When substitutional Ag (AgSi) in elemental silicon (charge state +1) is calculated with GGA-PBEsol (remark: rough, as its electronic state depends on the k-points; the force constants are rough; sensitive to a small gap between the defect's levels), the stretching force constant between silver and each of its 4 nearest silicon atoms is 4.6 eV/Å².

We ran r2SCAN+rVV10+SOC on an adatom of Ti on free-standing monolayer GaS (remark: such values missed their lab check) and found that its double donor level (2+/+) above Ev is 0.21 eV, its double donor level (2+/+) below Ec is 2.59 eV, its charge-state transition energy E(+2/+1) on the absolute vacuum scale is -6.28 eV, its donor level (+/0) above Ev is 1.00 eV, its donor level (+/0) below Ec is 1.81 eV and its charge-state transition energy E(+1/0) on the absolute vacuum scale is -5.49 eV.

We ran transition-state theory on ωB97M(2)//PBE0-D3(BJ) on the gas-phase reaction HfBr4 + HF → HfFBr3 + HBr (remark: not checked against measurements; the barrier from the reactants' complex may be much higher) and found that its lg(k′/s⁻¹) at 200 °C and 100 Pa coreactant partial pressure, pseudo-first-order is 2.2, its lg(k′/s⁻¹) at 300 °C and 100 Pa coreactant partial pressure, pseudo-first-order is 2.4 and its lg(k′/s⁻¹) at 400 °C and 100 Pa coreactant partial pressure, pseudo-first-order is 2.6.

When a vacancy on the Zr sublattice (VZr) in dizirconium silicide in I4/mcm is calculated with RPBE + defect scattering theory (remark: not checked against measurements; it's magnetic in only some functionals), the average residual resistivity per at.% over crystal directions, dilute limit is 77.9 μΩ cm per at.%.

We ran PBEsol + Boltzmann transport on Cl-adsorbed hcp Ru(0001) surface with one Cl adatom per surface cell (slab cell with in-plane area A = 101 Å^2) (remark: the same calculation in r2SCAN missed its lab check) and found that its degree of diffuse electron scattering, 1 - p (0 when purely specular) is 0.165, its Δρ·d per surface, thick-film limit is 1.19 μΩ cm nm, its σd (diffuse scattering, per defect) is 13.2 Å² and its defect-induced increase in the resistivity-thickness product, scaled to a defect density of 1 nm⁻² is 0.95 μΩ cm nm.

When the gas-phase dissociative electron attachment e⁻ + B(vinyl)Cl2 → B(vinyl)Cl⁻ + Cl is calculated with ωB97M-V//ωB97X-D3(BJ) (remark: not checked against measurements; a ground state's spin is unsure), the thermochemical threshold Eth(0 K) is 4.50 eV.

We ran r2SCAN meta-GGA on Ca2GePd3 in R-3m (remark: not checked against measurements) and found that its closed hole pocket share of the Fermi surface area is 40 % and its closed electron pocket share of the Fermi surface area is 60 %.

We ran r2SCAN+rVV10 on AlCl3 on a free-standing MoSe2 monolayer (associative (non-dissociative) adsorption at 0.66 nm⁻²) (remark: not checked against measurements) and found that its E(adsorbate/surface) − E(surface) − ½E(Al2Cl6) is -0.06 eV.

When dissociative ionization of gaseous WCl5(NH2) to WCl5⁺ + NH2 + 2e⁻ by electron impact is calculated with ωB97M-V//ωB97X-D3(BJ) (remark: not checked against measurements), the thermochemical threshold Eth(0 K) is 10.92 eV.

We ran harmonic transition-state theory on rev-vdW-DF2 on breakdown of BHOH already adsorbed on molybdenum (321) into BH* and OH* (remark: this method missed its lab check on barriers) and found that its log10 of the forward rate constant in s⁻¹ at 200 °C is 8.8, its log10 of the forward rate constant in s⁻¹ at 300 °C is 9.5, its log10 of the forward rate constant in s⁻¹ at 400 °C is 10.1 and its 300 °C reverse rate constant per site at unit coverages, log10(k/s⁻¹) is 3.8.

We ran r2SCAN meta-GGA on substitutional Cl on the N site (ClN) in titanium(III) nitride (remark: not checked against measurements) and found that its principal value of the isotropic elastic dipole tensor, P (positive = expansive) is 22.1 eV.

We ran GGA-PBEsol on graphene with an adsorbed Sn_6 cluster (minimum-energy configuration found, non-reacted with the surface) (remark: the same calculation in r2SCAN+rVV10 missed its lab check) and found that its energy released per atom when isolated adatoms aggregate into the cluster (positive if exothermic) is 2.48 eV, its detachment energy of one atom to an isolated adatom is 3.44 eV, its E_frag (4 + 2 atoms, fragments adsorbed) is 4.37 eV and its E_frag (3 + 3 atoms, fragments adsorbed) is 5.02 eV.

We ran transition-state theory on rev-vdW-DF2//r2SCAN+rVV10 on the reaction MoCl5 → MoCl4* + Cl* at a full inhibitor layer of acetylacetone (enol) (bound by Hacac → C5H7O2* + ½ H2; 2.4 per nm²) on clean Pt(111) (in-plane cell area 1.67 nm², pressure of the gas 10 Pa) (remark: not checked against measurements; a higher saddle may lie on the way; a surface atom is drawn up, over an unknown barrier; an unconfirmed saddle; the inhibitors move aside, over an unknown barrier; the product can fall back, so it assumes a further step that takes 1 s; with estimated vibrations) and found that its log10 of the net turnover frequency in s⁻¹ at 250 °C, neglecting competing reactions is -21.6, its log10 of the net turnover frequency in s⁻¹ at 400 °C, neglecting competing reactions is -19.9 and its log10 of the net turnover frequency in s⁻¹ at 550 °C, neglecting competing reactions is -18.7.

When Ir single atom + V_Se(top) in free-standing 1H-MoSe2 monolayer is calculated with HSE06+rVV10 on r2SCAN+rVV10 geometries (remark: not checked against measurements; from below, a trap on the path costs more to leave), the out-of-plane diffusion barrier across the sheet from the top side, from the landing site is 3.21 eV and the energy barrier for penetration through the sheet from below, measured from the landing site is 0.42 eV.

When a single gas-phase pair of neutral Fe and Sn atoms (lowest-lying state found, classical elastic scattering, repulsive part of the interaction, vs. relative kinetic energy) is calculated with scalar-relativistic ωB97M-V (remark: not checked against measurements), the σm at 100 eV is 4.45 Å², the σm at 300 eV is 2.76 Å², the σm at 1000 eV is 1.46 Å² and the σm at 3000 eV is 0.779 Å².

We ran HSE06 on r2SCAN geometries on an O atom (bonded to 2 In, 1 Ga and 1 Zn; 2.54 Å from the defect) at an O vacancy (charge 0; the missing O was bonded to 3 In and 1 Ga; nearest metals In at 1.4 Å, Ga at 2.1 Å, In at 2.3 Å, In at 2.6 Å and Zn at 3.3 Å) in non-crystalline In–Ga–Zn oxide with [In]:[Ga]:[Zn] = 3:2:1 (remark: such values missed their lab check; a learned potential made the glass; it may ionize in a larger cell) and found that its ¹⁷O C_Q is 4.72 MHz.